1. CrCu2Pd [No. 123], at the lattice parameters of CrPt2Pd: DFT (PBEsol) density of states within about 0.2 eV of the Fermi energy 0.671 states/eV per atom, avg. Fermi velocity v_F 3.175 10⁵ m/s, electron spin polarization in an energy window around E_F 70.99 %, maximum site-projected spin moment 3.503 μB
2. Ni2In-type Co2Ge: DFT-LDA density of states within about 0.2 eV of the Fermi energy 1.085 states/eV per atom